Crystal & Case & Method & Remark & Fermi contact term of the ¹¹⁹Sn hyperfine interaction [MHz] & Anisotropic ¹¹⁹Sn hyperfine coupling constant b (A∥ = a + 2b) [MHz] \\
\hline
rutile stannic oxide & Au replacing Sn (Au$_{\mathrm{Sn}}$), charge -1, spin 1, about D2h symmetry, nucleus: Sn with 6 O at 2.02 to 2.08 Å, 3.73 Å from the atom with the most spin, mean of 4 alike & HSE06 & the ground state is unsure; the isotropic part lacks core polarization & -46.7 & -3.32 \\